When a free-standing (010) slab of polar orthorhombic (Pca21) HfO2 with 6 cation layers (polar c axis, 2 O adsorbed as peroxide per 26 Å² cell on each surface) is calculated with HSE06 on r²SCAN+rVV10 geometries (remark: not checked against measurements), the E_surf (mean of both faces, relative to the crystal and free O2 at 0 K) is 2.27 J m-2, the excess energy over the bulk monoclinic (P21/c) polymorph and free O2 molecules at 0 K is 695.3 meV per cation, the parent bulk phase energy with the monoclinic (P21/c) bulk set to zero is 72.4 meV per cation, the energy change on O2 uptake by the bare film to form peroxide, per oxygen atom added (negative if favored) is 0.285 eV, the vacuum-level difference ΔE_vac between the two sides (absolute value) is 1.44 eV and the ionisation potential shift relative to the clean slab (measured from the bulk valence band maximum, averaged over the two faces) is 1.15 eV.
When the reaction N(surface) + 3 HF(g) → 3 F(surface) + NH3(g) on AlN(10-10), starting from the clean surface, with 6.5 N per nm² each exchanged for 3 F (cell area 0.93 nm²) is calculated with rev-vdW-DF2//r²SCAN+rVV10 (remark: not checked against measurements; a rebuilt layer, which a real surface needn't reach), the ΔE_r averaged over coverage from 0 to this value is -4.76 eV and the mean differential reaction energy over the coverage step from 4.3 per nm² to this coverage is -3.85 eV.
When the reactant complex of the gas-phase ligand exchange MoO2Br2 + Al(N(CH3)2)3 → MoO2(N(CH3)2)Br + Al(N(CH3)2)2Br (2S+1 = 1) is calculated with ωB97X-D3(BJ), the molar entropy at 298 K and 1 bar referenced to the isolated reactants is -197.8 J/(mol K), the d(O–Al) of the additional bond between the reactants is 1.86 Å, the O-Al Mayer bond order (extra bond between the reactants) is 0.64 and the sum of Hirshfeld atomic charges Σq over the fragment from reactant 1 is -0.07 e.
When an O atom (bonded to 3 Ga; 3.69 Å from the defect) at an O vacancy holding one H (charge -1; as H on metal; the missing O was bonded to 2 In and 1 Ga; nearest metals In at 1.4 Å, In at 1.8 Å, Ga at 2.3 Å, Zn at 3.4 Å and Zn at 3.4 Å) in amorphous In-Ga-Zn oxide (In:Ga:Zn = 1:3:2) is calculated with DFT (r2SCAN) (remark: such values missed their lab check; a learned potential made the glass; metals trap two of the electrons, and in HSE06 such forms are almost never as stable as charge +1), the oxygen-17 quadrupolar coupling C_Q is 6.12 MHz and the asymmetry η_Q of the quadrupole coupling tensor is 0.30.
We ran DFT (r2SCAN) on Al migration by the interstitial mechanism in C (Fd-3m) (path: the lowest for long-range travel, charge +1) (remark: this method missed its lab check) and found that its energy barrier to migration with the cell volume changed hydrostatically by -1.5% is 0.539 eV, its energy barrier to migration with the cell volume changed hydrostatically by +1.5% is 0.441 eV, its E_m at -2% biaxial (001) in-plane strain, most favourable orientation is 0.633 eV, its E_m at +2% biaxial (001) in-plane strain, most favourable orientation is 0.420 eV, its lowest migration barrier over all orientations with uniaxial stress along [110] giving -1% strain is 0.434 eV and its lowest migration barrier over all orientations with uniaxial stress along [110] giving +1% strain is 0.406 eV.
We ran RPBE on Mo(110) with Cr in a quarter of its top layer (remark: the added element's arrangement is assumed) and found that its vacuum work function is 4.37 eV.
When the reaction Ti(N(CH3)2)(NH3)(Cp)* → Ti(HN(CH3)2)(NH2)(Cp)* on N/Ti-terminated TiN(100) is calculated with optB88-vdW//rev-vdW-DF2 (remark: the same calculation in rev-vdW-DF2 missed its lab check; further bonds break past the saddle), the activation barrier relative to the adsorbed reactant is 1.06 eV.
We ran DFT (r2SCAN) on interstitial hydrogen in amorphous indium gallium zinc oxide (In:Ga:Zn = 3:1:1) (model 2 (168 atoms/cell), Fermi level at E_C, reservoir ½H2) (remark: a learned potential made the glass; the activation energy is too high, to judge by measurements) and found that its formation plus migration energy for long-range diffusion, from the lowest-energy site, charge state +1 is -0.04 eV.
When the surface reaction Ru(CH3)Cl(CO)3_ads → RuCl(CO)3_ads + CH3_ads on RuAl(100), Al termination is calculated with RPBE//rev-vdW-DF2 (remark: no saddle, as the path falls straight to the products), the barrier along the proposed path, relative to the adsorbed reactant is 0.29 eV.
We ran harmonic transition-state theory on r²SCAN+rVV10//rev-vdW-DF2 on the reaction CCN* → CN* + C* on Al/Rh-terminated RhAl(110) (remark: the same calculation in rev-vdW-DF2 missed its lab check on barriers; the surface itself rearranges; a lower path, on which other bonds change too, may exist) and found that its log10 of the forward rate coefficient in s⁻¹ at 200 °C is -6.7, its log10 of the forward rate coefficient in s⁻¹ at 300 °C is -3.3, its log10 of the forward rate coefficient in s⁻¹ at 400 °C is -0.9 and its log10(k_rev/s⁻¹) at 300 °C, per site at unit coverages is -1.7.
We ran DFT-LDA on Sr-doped polar orthorhombic ZrO2 (Pca2₁) with Sr on 6.25% of cation sites and charge-compensating vacancies on 3.12% of O sites ((001) film, -2% epitaxial strain, one Zr30Sr2O62 SQS supercell) (remark: not checked against measurements) and found that its one third of the trace of the static dielectric tensor at fixed strain is 24.4, its out-of-plane static dielectric constant at fixed strain is 29.2, its direction-averaged optical permittivity is 5.37, its static relative permittivity ε_r along the long axis a at constant strain is 20.4, its ε_b at fixed strain (static) is 23.7 and its ε_c at fixed strain (static, polar axis) is 29.2.
We ran r²SCAN+rVV10//rev-vdW-DF2 on CH3C(CH3)O/Cu(111) (remark: the same calculation in rev-vdW-DF2 missed its lab check on binding energies) and found that its Gibbs adsorption energy within the harmonic approximation at 200 °C and 10 Pa is 0.56 eV, its Gibbs adsorption energy within the harmonic approximation at 300 °C and 10 Pa is 0.80 eV and its Gibbs adsorption energy within the harmonic approximation at 400 °C and 10 Pa is 1.04 eV.